Crystal & Case & Theory & Remark & ⁶⁷Zn quadrupole coupling C_Q (eQV_zz/h) [MHz] & EFG tensor asymmetry \\
\hline
underdense amorphous InGaZnO₄ of density 4.75 g/cm³ & Zn atom (bonded to 4 O; 3.77 Å from the defect) at interstitial H (charge +1; as a hydroxyl; nearest metals In at 2.6 Å, In at 2.7 Å, Zn at 3.0 Å, Zn at 3.6 Å and Zn at 3.8 Å) & r²SCAN & such values missed their lab check; a learned potential made the glass & -15.0 & 0.48 \\